Simulation summary

tetragonal Ti2MnPt2CuMg2 [P-4m2] / HSEsol / volume 14.3 Å³/atom
rhombohedral Bi3SbSeTe5 [R3m], at p = 0.5 GPa / DFT (LDA) / calculated energy gap 0.17 eV
trigonal CaZn5O6 [P3m1] / LAK / harmonic average of the effective mass of holes over crystal directions 1.017 m_0
hexagonal ScHfNi4Al2 [P-6m2] / HSEsol / lowest zone-centre optic mode frequency (negative when imaginary) 114.7 cm⁻¹
monoclinic MgCd2Ni2O5 [Cm] / DFT (LDA) (remark: doubtful: it includes the strain energy of another functional's geometry) / enthalpy of formation -1.36 eV per atom
monoclinic ScMo5 [C2/m] / DFT-r2SCAN / unit-cell edge length a 10.16 Å / b lattice parameter 3.178 Å / length of lattice vector c 6.365 Å / ρ 8.943 g/cm³ / average nearest-neighbor distance ⟨dNN⟩ 2.709 Å / β angle of the conventional unit cell 108.5 deg
rhombohedral ScSbSeTe2 [R-3m] / DFT (LDA) / average DOS within approximately ±0.2 eV of the Fermi level 0.106 states/eV per atom
tetragonal Cu2CdPbTe4 [I-42m] / PBEsol+D3 / average DOS within approximately ±0.2 eV of the Fermi level 0.257 states/eV per atom
monoclinic RuAgCu2 [P2/m] / DFT (LDA) / average DOS within approximately ±0.2 eV of the Fermi level 0.438 states/eV per atom / mean Fermi velocity ⟨vF⟩ 4.913 10⁵ m/s
tetragonal Ti2RuNi2Ga5 [P4/mmm] / PET-OMat-S (machine-learned potential) / volume 14.1 Å³/atom
B2 CoSi, [001] axis strained uniaxially by +1.6% / DFT-r2SCAN / ρ 6.824 g/cm³ / average nearest-neighbor distance ⟨dNN⟩ 2.396 Å / minimum distance from Co to its nearest neighbors 2.396 Å / longest Co–X distance (X = first-shell neighbor) 2.396 Å / mean ε_trans -0.559 %; vs experiment: unstrained CoSi (FeSi type, P213): density 6.571 g/cm³ (X-ray)
Pd7Cd [Fm-3m] / RPA@r²SCAN / enthalpy of formation -0.21 eV per atom
monoclinic KNaMnCl6 [C2], ↑↑↓ spin order / DFT-r2SCAN / largest local spin magnetic moment μ_spin 2.899 Bohr magnetons / ΔE vs. the calculation with initially parallel spins -0.001 meV per Mn atom
AlIn5As6 [P31m] / DFT-PBEsol / volume 27.2 Å³/atom
cubic FeW3 [Fm-3m] / EAM (force field) / volume 14.9 Å³/atom
orthorhombic MnNi5 [Cmmm] / BEEF-vdW / total magnetic moment per atom 1.02 μ_B/atom
tetragonal TiMoWO9 [P4mm] / DFT-HSE06 / average DOS within approximately ±0.4 eV of the Fermi level 0.147 states/eV per atom / spin polarization around the Fermi energy -90.62 % / largest local spin magnetic moment μ_spin 0.672 Bohr magnetons
Pt3Cu4Sn [C2/m] / DFT-HSE06 / average DOS within approximately ±0.2 eV of the Fermi level 0.228 states/eV per atom
tetragonal BeZnTe2 [P-4m2], (001) biaxial strain, ε = -1.5% / DFT-PBEsol / E(ε) − E(0) 3.169 meV atom⁻¹ / half-trace of the in-plane stress tensor (compression negative) -1.335 GPa
Bi2VAsO8 [I-4] / SCAN / volume 12.7 Å³/atom
tetragonal NbMo7 [P4/mmm], at p = 20 GPa / DFT-r2SCAN / change in cell volume -6.467 %
monoclinic In4HgTe3 [P2/c] / PET-OMat-S (machine-learned potential) / enthalpy of formation -0.24 eV per atom
trigonal Pt7Ge2Si2 [P3m1], with the lattice vectors of Ir7Ge2Si2 / vdW-DF-cx / average DOS within approximately ±0.4 eV of the Fermi level 0.333 states/eV per atom
monoclinic In5GaP4Sb2 [Pm] / PET-OMAD-S (machine-learned potential) / Debye temperature ΘD from the average sound velocity 246.5 K